At the N12-SX level, monoclinic ordered InTa0.5Nb0.5O4 (space group P2) (-1.5% biaxial strain parallel to (010)) shows a calculated Eg (direct) of 5.375 eV. At the GW (G0W0 from r²SCAN) level, rhombohedral MgBe2Zn2S5 (space group R3m) shows a calculated Eg (direct) of 4.423 eV.